Computed values

Crystal, System, Functional, Remark, E_TS relative to the gas-phase reactant [eV]
reaction Rh(acac)(cod)* → Rh(CH3C(O)CHC(CH2)O)(cod)* + H* on Rh(111) precovered with 15.9 Zn per nm², "1.57 nm² cell, acac: acetylacetonate, cod: 1,5-cyclooctadiene", RPBE//rev-vdW-DF2, -, 2.95
reaction Ru(C6H6)(chd)* → Ru(cyclo[CH2CHCHCHCHCH])(C6H6)* + H* on Ru(10-15) precovered with 1.2 chd per nm², "1.69 nm² cell, chd: 1,3-cyclohexadiene", r2SCAN+rVV10//rev-vdW-DF2, the same calculation in rev-vdW-DF2 missed its lab check on clean surfaces' barriers; DFT didn't follow the whole path, -3.35
the reaction Ir(hfac)(CO)2* → Ir(CF3C(O)CC(CF3)O)(CO)2* + H* on Ir(211) precovered with 4.4 Al per nm², "1.82 nm² cell, hfac: hexafluoroacetylacetonate", RPBE//rev-vdW-DF2, "the barrier may be too high, as the path starts above the reactants' lowest state", -0.88
bond scission in Mo(C6H6)2* to give Mo(C6H6)* and C6H6* on Mo(321) with a pre-existing NH adlayer of density 10.8 nm⁻², 1.67 nm² cell, RPBE//rev-vdW-DF2, a lower path may have been missed, 2.61
"WOCl4* → WCl4* + O* on W-precovered, Si-terminated tetragonal WSi2(112) (18.5 W/nm²)", 1.24 nm² cell, r2SCAN+rVV10//rev-vdW-DF2, "the same calculation in rev-vdW-DF2 missed its lab check on clean surfaces' barriers; the barrier may be far too high, as the path may not begin at the reactant's lowest pose; the saddle has no imaginary mode on a rigid slab; the layer is metastable; further bonds break past the saddle", -7.39
the reaction Cu(P(CH3)3)(Cp)* → Cu(Cp)* + P(CH3)3* on Al-terminated θ-CuAl2(001) precovered with 6.0 C2H5 per nm², 1.83 nm² cell, r2SCAN+rVV10//rev-vdW-DF2, "the same calculation in rev-vdW-DF2 missed its lab check on clean surfaces' barriers; the surface itself rearranges; the layer rearranges into a higher form than its reference, and a lower one may exist; the search may have missed a lower arrangement of the layer; getting through the layer probably has a higher barrier", 1.06